Computed values

formula  system  functional  remark  result
amorphous SiO2 surface with an OH density of 4.1 nm⁻²  reaction [C4H12NSi]* + Ru(PhEt)(Et-chd) → [C4H12NSi]Ru(PhEt)* + Et-chd (Ru(PhEt)(Et-chd) = (1-ethyl-1,4-cyclohexadiene)(ethylbenzene)ruthenium) at a full inhibitor layer of bis(dimethylamino)dimethylsilane (bound by SiMe2(NMe2)2 + H* → SiC4H12N* + C2H7N; 2.1 per nm²), 1.45 nm² supercell, gas pressure 10 Pa  transition-state theory on rev-vdW-DF2//r2SCAN+rVV10  not checked against measurements; a spectator ligand has slipped on or left its metal; from a constrained structure, not a true saddle; one patch of a glass that a learned potential made; the slab has a lower form; the true top may be higher; with estimated vibrations  base-10 logarithm of the unimolecular rate constant from the adsorbed state in s⁻¹ at 250 °C -22.4
clean ruthenium (0001) surface  reaction [C2H3O2]* + Ru(chd)(CO)3 → [C2H3O2]Ru(chd)(CO)2* + CO (Ru(chd)(CO)3 = tricarbonyl(1,3-cyclohexadiene)ruthenium) at a full inhibitor layer of acetic acid (bound by AcOH → C2H3O2* + ½ H2; 7.6 per nm²), less one molecule per cell,, 1.57 nm² supercell, gas pressure 10 Pa  transition-state theory on optB88-vdW//r2SCAN+rVV10  not checked against measurements; from a constrained structure, not a true saddle; with estimated vibrations  base-10 logarithm of the unimolecular rate constant from the adsorbed state in s⁻¹ at 250 °C -11.2
amorphous Si3N4 with 4.3 NH2 and 4.3 NH per nm²  reaction N-H* + MoCl5 → N-MoCl4* + HCl at a full inhibitor layer of octylphosphonic acid (bound by OctPO3H2 + NH2* → PC8H18O3* + NH3; 4.3 per nm²), 1.16 nm² cell, gas at 10 Pa  transition-state theory on rev-vdW-DF2//r2SCAN+rVV10  not checked against measurements; from a constrained structure, not a true saddle; its edge-sharing tetrahedra may be unusually reactive; one patch of a glass that a learned potential made; other bonds change too; the slab has a lower form; with estimated vibrations  base-10 logarithm of the unimolecular rate constant from the adsorbed state in s⁻¹ at 400 °C -26.4
clean tungsten (110) surface  reaction [C2H6N]* + AlMe3 → Me* + [C2H6N]AlMe2 (AlMe3 = trimethylaluminium) at a full inhibitor layer of bis(dimethylamino)dimethylsilane (bound by SiMe2(NMe2)2 → SiC4H12N* + C2H6N*; 1.3 per nm²), 1.48 nm² supercell, gas pressure 10 Pa  transition-state theory on rev-vdW-DF2//r2SCAN+rVV10  not checked against measurements; from a constrained structure, not a true saddle; with estimated vibrations  base-10 logarithm of the unimolecular rate constant from the adsorbed state in s⁻¹ at 250 °C 12.0; base-10 logarithm of the reactive sticking coefficient, 250 °C -0.7